| Formula | System | Theory | Lowest-energy spin multiplicity |
|---|---|---|---|
| gaseous HfCpMe2⁺ | cation of: (cyclopentadienyl)dimethylhafnium | ωB97M-V//ωB97X-D3(BJ) | 1 |